First-principles data

Formula & Space group & Method & Curie Weiss temperature [K] \\
\hline
Sr$_6$YMnB$_6$O$_{18}$ & P$\bar{1}$, #2 & r²SCAN+U & -0.70 \\
orthorhombic NiAl$_{2}$S$_{4}$ & Imma, #74 & r2SCAN & -192 \\
triclinic BiMnO(PO$_{4}$) & P-1, #2 & r²SCAN+U & -10 \\
trigonal KNiInF$_{6}$ & P-31c, #163 & r²SCAN+U & -0.38 \\